First-principles data

r²SCAN gives SrNi2Sn (space group R-3m) a 11 component of the elastic stiffness tensor in Voigt notation of 169 GPa, a 12 component of the elastic stiffness tensor in Voigt notation of 78.2 GPa, a 13 component of the elastic stiffness tensor in Voigt notation of 21.0 GPa, a 33 component of the elastic stiffness tensor in Voigt notation of 94.9 GPa, a 44 component of the elastic stiffness tensor in Voigt notation of 16.0 GPa and a 14 component of the elastic stiffness tensor in Voigt notation of -2.5 GPa.
r²SCAN predicts that Cu3Au-type HfPt3 has a DOS at the Fermi level (SOC included) of 0.05 per eV per atom and a cohesive energy per atom with spin-orbit coupling (SOC) of 6.49 eV atom⁻¹.